Calculated properties

When a sheet of Sn3GeS4Se4 (P3m1) (1 layer) is calculated with PBE+D3(BJ), the cleavage energy is 0.3 J/m2. When a two-dimensional structure of ZrSSe (R3m) (3-layer slab) is calculated with PBE+D3(BJ), the cleavage energy is 0.5 J/m2.